Simulation summary

* BaCaH4 in Pmn21: PET-OMat-S (machine-learned potential) Hill shear modulus 19.82 GPa, Young's modulus (Voigt–Reuss–Hill average) 49.28 GPa, Poisson's ratio from the Hill-averaged bulk and shear moduli 0.243, polycrystalline longitudinal sound velocity 4.231 km/s, isotropic aggregate V_S 2.464 km/s, θ_D from the mean sound velocity 327.2 K